Calculated properties

Compound & System & Method & Remark & Electric quadrupole interaction constant C_Q(⁶⁷Zn) [MHz] \\
\hline
amorphous Ga-Zn oxide (Ga:Zn = 2:1) & Zn atom (bonded to 4 O at 1.93 to 2.02 Å), defect-free, quenched sample 6 & HSE06 on r2SCAN geometries & such values missed their lab check; a learned potential made the glass & 12.6 \\
amorphous Ga-Zn oxide (Ga:Zn = 1:5) & Zn atom (bonded to 4 O; 4.00 Å from the defect) at interstitial H (charge -1; as a hydroxyl; nearest metals Zn at 2.2 Å, Zn at 2.3 Å, Zn at 2.3 Å, Zn at 2.4 Å and Zn at 2.5 Å) & LAK on r2SCAN geometries & such values missed their lab check; a learned potential made the glass; it may ionize in a larger cell; metals trap two of the electrons, and in HSE06 such forms are almost never as stable as charge +1 & -24.4 \\
non-crystalline In–Ga–Zn oxide with [In]:[Ga]:[Zn] = 1:3:6 & Zn atom (bonded to 4 O; 3.81 Å from the defect) at interstitial H (charge -1; as H on metal; nearest metals Zn at 1.7 Å, Zn at 1.7 Å, Ga at 2.9 Å, Zn at 3.1 Å and Ga at 3.4 Å) & HSE06 on r2SCAN geometries & such values missed their lab check; a learned potential made the glass; usually not the lowest form at this charge & -19.4 \\
amorphous gallium zinc oxide with an atomic Ga:Zn ratio of 1:2 & Zn atom (bonded to 4 O; 2.64 Å from the defect) at interstitial H (charge -1; as a hydroxyl; nearest metals Ga at 2.4 Å, Ga at 2.6 Å, Zn at 2.6 Å, Zn at 2.8 Å and Zn at 3.0 Å) & HSE06 on r2SCAN geometries & such values missed their lab check; a learned potential made the glass; metals trap two of the electrons, and in HSE06 such forms are almost never as stable as charge +1 & 28.6 \\